We ran r2SCAN+rVV10//rev-vdW-DF2 on the reaction CH3C(CH2)C(CH3)CH3* → dmbd* + H* on Al-terminated RuAl(100) (dmbd: 2,3-dimethylbutadiene) (remark: not checked against measurements) and found that its reaction energy E_rxn, non-interacting separate adsorbates is 0.15 eV.